Compound  Symmetry  System  Functional  Result
HfTiN2  I41/amd  -  r2SCAN  density 9.910 g/cm3; average nearest-neighbor distance 2.187 Å; cell parameter a 4.403 Å; lattice constant c 8.794 Å; ⟨dNN⟩ (Ti site, 6-fold coordination) 2.195 Å
Ta4P4TeSe3  C2, No. 5  -  r2SCAN  density 9.244 g/cm3; average nearest-neighbor distance 2.594 Å; cell parameter a 6.104 Å; cell parameter along the b axis 12.44 Å; lattice constant c 6.098 Å; ∠(a, c) of the conventional cell 109.8 °
Mn4Ru2Al3Ga3  I4/mmm, No. 139  -  r2SCAN  density 7.213 g/cm3; average nearest-neighbor distance 2.584 Å; cell parameter a 4.349 Å; lattice constant c 17.34 Å; Al–neighbour distance averaged over the 8 closest atoms 2.612 Å; Ga–neighbour distance averaged over the 8 closest atoms 2.611 Å
TiAl5  Cm, No. 8  -  r2SCAN  density 3.165 g/cm3; average nearest-neighbor distance 2.752 Å; cell parameter a 10.27 Å; cell parameter along the b axis 2.910 Å; lattice constant c 6.622 Å; ∠(a, c) of the conventional cell 104.3 °
Li2ScBiTe4  P2/m, No. 10  -  HSE06  density 5.816 g/cm3; average nearest-neighbor distance 2.993 Å; cell parameter a 7.429 Å; cell parameter along the b axis 4.259 Å; lattice constant c 7.448 Å; ∠(a, c) of the conventional cell 109.5 °
TiGa  Amm2, No. 38  -  r2SCAN  density 6.266 g/cm3; average nearest-neighbor distance 2.727 Å; cell parameter a 2.806 Å; cell parameter along the b axis 13.90 Å; lattice constant c 4.793 Å; d_min(Ga–any atom) 2.700 Å
Ti2Ga  P-62m, No. 189  -  r2SCAN  density 5.577 g/cm3; average nearest-neighbor distance 2.752 Å; cell parameter a 5.074 Å; lattice constant c 4.419 Å; ⟨dNN⟩ (Ga site, 12-fold coordination) 2.823 Å
CaTi2Pt2  I4/mmm, No. 139  -  r2SCAN  density 8.699 g/cm3; average nearest-neighbor distance 2.711 Å; cell parameter a 4.372 Å; lattice constant c 10.51 Å; ⟨dNN⟩ (Ti site, 4-fold coordination) 2.549 Å
Ba3SrAg4P2As2  Cm  -  r2SCAN  density 6.010 g/cm3; average nearest-neighbor distance 2.869 Å; cell parameter a 19.32 Å; cell parameter along the b axis 4.545 Å; lattice constant c 7.877 Å; ∠(a, c) of the conventional cell 114.1 °
Sc5GaN6  Pmmm  -  HSE06  density 4.758 g/cm3; average nearest-neighbor distance 2.207 Å; cell parameter a 3.145 Å; cell parameter along the b axis 4.474 Å; lattice constant c 9.388 Å; ⟨dNN⟩ (Ga site, 6-fold coordination) 2.195 Å
NaCuSe  P63/mmc, No. 194  -  HSE06  density 4.501 g/cm3; average nearest-neighbor distance 2.644 Å; cell parameter a 4.139 Å; lattice constant c 8.232 Å; ⟨dNN⟩ (Na site, 12-fold coordination) 3.154 Å
ordered GeI0.5Br1.5  P-3m1, No. 164  -  r²SCAN+rVV10  density 4.580 g/cm3; average nearest-neighbor distance 2.846 Å; cell parameter a 8.086 Å; lattice constant c 6.555 Å; I–neighbour distance averaged over the 3 closest atoms 2.982 Å; Br–neighbour distance averaged over the 3 closest atoms 2.820 Å
YIrZn  Cmcm, No. 63  -  r2SCAN  density 10.18 g/cm3; average nearest-neighbor distance 2.709 Å; cell parameter a 4.129 Å; cell parameter along the b axis 9.889 Å; lattice constant c 5.540 Å; ⟨dNN⟩ (Ir site, 11-fold coordination) 2.887 Å
Y2ZnPt3  R-3m, No. 166  -  PBEsol  density 12.75 g/cm3; average nearest-neighbor distance 2.745 Å; cell parameter a 5.487 Å; lattice constant c 12.42 Å; ⟨dNN⟩ (Pt site, 6-fold coordination) 2.698 Å
Cu3Au-type Pt3Cd  -  +0.8% (001) biaxial strain  r2SCAN  density 17.97 g/cm3; average nearest-neighbor distance 2.826 Å; minimum first-shell distance around Pt 2.826 Å; longest center-to-vertex distance in the Pt coordination polyhedron 2.854 Å; out-of-plane strain normal to (001) -1.137 %
YNbSn  P4/nmm, No. 129  -  r2SCAN  density 6.925 g/cm3; average nearest-neighbor distance 2.984 Å; cell parameter a 4.219 Å; lattice constant c 8.095 Å; ⟨dNN⟩ (Sn site, 9-fold coordination) 3.035 Å